Computed values

YSc2O4 [Cmcm, orthorhombic], neutral v_O (next to 4 Sc), 42-atom cell, from the pure elements by r2SCAN meta-GGA -> formation energy 6.67 eV
SrPtTeO6 [P312, trigonal], neutral Xe_i, 27-atom cell, from the pure elements by HSE06 hybrid DFT -> formation energy 6.04 eV
Ba2CaMg3 [P4/mmm, tetragonal], neutral v_Ba, 24-atom cell, from the pure elements by DFT (PBEsol) -> formation energy 1.60 eV
Ba3YHf2O9 [P-3m1, trigonal], neutral v_Hf, 30-atom cell, from the pure elements by r2SCAN+rVV10 -> formation energy 19.74 eV
Mg5Au6Ga [C2/m], neutral Ga-on-Mg antisite (next to 8 Au, 2 Ga and 4 Mg), 24-atom cell, from the pure elements by r2SCAN meta-GGA -> formation energy 1.10 eV
ZrRuCoGa [F-43m, cubic], neutral Zr_Ga, 32-atom cell, from the pure elements by rMS-RPBEl (remark: doubtful: it includes the strain energy of another functional's geometry) -> formation energy 1.00 eV
Sc3In3Ga2N8 [Cm, monoclinic], neutral Ga_In (site 3 of 3), 48-atom cell, from the pure elements by HSE06 hybrid DFT (remark: doubtful: it includes the strain energy of another functional's geometry) -> formation energy -0.67 eV
Zr2TiRh3 [Immm, orthorhombic], neutral Zr_i, 36-atom cell, from the pure elements by HSE06 hybrid DFT (remark: doubtful: it includes the strain energy of another functional's geometry) -> formation energy 4.43 eV